Simulation summary

crystal; symmetry; system; method; result
Ca4LaY3Te8; R-3m, #166; Se atom occupying a Te lattice site (next to 3 Ca, 1 La and 2 Y), substitution level 1/16; DFT (PBEsol); substitutional energy -0.71 eV
Sn4Ge3Si3; Cm; Pb substituting for Ge (site 1 of 3), 1 in 9; r2SCAN meta-GGA; electronic density of states near the Fermi level (within about 0.4 eV) 0.121 states/eV per atom